First-principles data

amorphous SiC₂.₀₃ (2.208 g/cc) was studied in r²SCAN+rVV10 (remark: a learned potential made the glass; this method failed its lab check; its conductivities tend to be low), where its Allen-Feldman thermal conductivity at 300 K equals 0.977 W/(m K) and its thermal diffusivity at 300 K equals 0.561 mm²/s. Within r²SCAN with HSE06's shift, amorphous Sn66Zn27Hf7 oxide (remark: a learned potential made the glass) is found to have a refractive index at 633 nm of 2.073. amorphous iron-zirconium-boron (72 at.% Fe, 12 at.% Zr and 16 at.% B) was studied in DFT-r2SCAN (remark: a learned potential made the glass; this method failed its lab check), where its vibrational thermal conductivity at 300 K equals 0.80 W/(m K). Within r²SCAN+rVV10, amorphous gallium-germanium-sulfur (16 at.% Ga, 50 at.% Ge and 34 at.% S) (remark: a learned potential made the glass) is found to have a mean Born charge (Ga) of 2.63 e, a mean Born charge (Ge) of 0.77 e and a mean Born charge (S) of -2.36 e.